First-principles data

## transition state of the gas-phase oxidative addition WCp2 + SiH2Cl2 → W(SiH2Cl)Cp2Cl, triplet path
ωB97X-D3(BJ) results
sum of atomic spin populations over the first reactant: 1.75